crystal; system; method; remark; ΔEf w.r.t. 0.875 CaTiO3 + 0.125 NaNbO3 (both perovskite) [meV per formula unit]
perovskite-type CaTiO3 in which sodium replaces 1 of the calcium atoms and niobium replaces 1 of the titanium atoms in 8 formula units; one special quasirandom structure, stress-free; GGA-PBEsol; "not checked against measurements; the perovskite cell's tilts and polarity may come from its cation order"; 21.6